Simulation summary

Formula; System; Theory; Remark; Result
α-cristobalite SiO2(101) surface with 4.9 single silanol groups/nm²; "reaction O-Si(NCO)3* + H2O → O-Si(NCO)2(OH)* + HNCO (co-reactant's ligand exchange; following O-H* + Si(NCO)4 → O-Si(NCO)3* + HNCO; the grafted Si is bonded to one O of the surface), computational cell spanning 1.63 nm^2"; RPBE//r2SCAN+rVV10; r2SCAN+rVV10 missed its lab check on barriers; "ΔE‡ relative to the adsorbed reactants 1.31 eV; energy of the transition state with respect to the infinitely separated reactants 0.92 eV; reverse activation barrier Ea,r with respect to the adsorbed products 1.39 eV"
(110) surface of germanium with every outermost atom terminated by a single hydrogen atom; etch step (*Ge)(*GeH)2GeBr + H2O(g) → (*Ge)(*GeH)GeBr(OH) + *GeH2 (H2O breaking the Ge-Ge chain bond), lateral cell size: 1.36 nm²; HSE06-D3(BJ)//r2SCAN+rVV10; r2SCAN+rVV10 missed its lab check on barriers; "reaction barrier measured from the adsorbed initial state 2.74 eV; ETS (relative to separated reactants) 2.53 eV; Ea,rev 1.10 eV"